| compound | space group | case | theory | remark | result |
|---|---|---|---|---|---|
| Ti2Ni-type Hf2Rh | - | neutral Hf-on-Rh antisite defect, 24-atom cell | r2SCAN | - | mean outward displacement of first-shell atoms from the defect site 0.082 Å; maximum change in position of a host atom 0.237 Å |
| BaGeP2 (110) surface | I-42d | 15.2 Å film | r2SCAN | - | IP 4.0 eV |
| Ag2CdGeS4 | Pmn21 | - | PET-OMAD-S+D3(BJ) (machine-learned potential) | - | volume 22 Å3/atom |
| WTiSi3C5 | P3m1 | substitutional N impurity at the C site (next to 1 Si and 3 Ti), 1 in 20 | HSE06 | doubtful: the cells may differ in a second way, such as a distortion that only some of them made, so their differences needn't come from the stated change | mean density of states in a window of roughly ±0.4 eV centred on E_F 0.212 states/eV per atom |
| CuCoS2 | - | (11-20) film, about 12 Å thick (on the ordered crystal's own axes) | HSEsol | - | theoretical band gap 1.3 eV |
| BiInSe3 (100) surface | Pnma | 4.9 Å film | HSE06 | - | IP 6.0 eV |
| Y21Se12Cl2 | P1 | close pair | r²SCAN+rVV10 | - | mean density of states in a window of roughly ±0.4 eV centred on E_F 0.662 states/eV per atom; binding energy E_b of the defect pair (negative for attraction) 0.070 eV |
| Co3Ni3Cu | P63/m | - | PBEsol | - | volume 11 Å3/atom |
| Co2Pt3 (110) surface | I4/mmm | 3.8 Å film | r²SCAN+SOC | - | net spin moment 1.1 Bohr magnetons per atom |
| TiSn3S2Se6 | - | substitutional Te impurity at the S site (next to 2 Sn and 1 Ti) in a sheet, 12.5% Te | HSE06 | - | IP 6.4 eV |
| HfAgCuIn (110) surface | F-43m | 13.8 Å film | LDA | doubtful: the cells may differ in a second way, such as a distortion that only some of them made, so their differences needn't come from the stated change | mean density of states in a window of roughly ±0.2 eV centred on E_F 0.448 states/eV per atom |
| NaBeP | P4/nmm | - | r²SCAN+D4 | - | hole effective mass (harmonic mean over directions) 0.386 m₀ |